Computed values

At the r2SCAN level, Cr at the Σ5 (310)[001] symmetric tilt grain boundary in fcc Cu (one solute atom per 0.81 nm²) (remark: this method missed its lab check) shows an E$_{seg}$ at the most favorable segregation site, relative to a substitutional site in bulk Cu (negative if bound) of -0.65 eV.
At the RPBE level, Te at the Cu(111)/β-Si$_{3}$N$_{4}$(0001) coincidence interface (one solute per 0.50 nm² of interface, lattice-matched at 9:1 surface cells with a 0° twist, mismatch strain of -0.3% and -0.3% taken up by Si$_{3}$N$_{4}$) (remark: not checked against measurements; an idealized interface, with no sites tried inside the Si3N4) shows an E$_{seg}$ at the most favorable segregation site, relative to a substitutional site in bulk Cu (negative if bound) of -0.86 eV.
According to RPBE, Re at the coincidence interface of Cu(111) with Ti-terminated TiN(111) (one solute atom per 0.66 nm², matched at 4:3 surface cells, rotated by 30°, TiN strained by -2.4% and -2.4%) (remark: not checked against measurements; an idealized interface, with no sites tried inside the TiN) has an E$_{seg}$ at the most favorable segregation site, relative to a substitutional site in bulk Cu (negative if bound) of -1.06 eV.